Calculated properties

| Compound | Case | Method | Remark | Si 2p XPS peak shift towards higher binding energy from the average position inside the elemental silicon [eV] |
|---|---|---|---|---|
| SiO2 on (001) silicon | Si atom (bonded to 1 H at 1.49 Å, 1 O at 1.64 Å and 2 Si at 2.33 Å; 1.2 Å into the Si from the interface) in a stack | r2SCAN ΔSCF on HSE06 geometries | atoms' shifts narrowly missed their lab check; one small model of the interface; the frozen core made Si's shifts 12% too large in test molecules | 1.02 |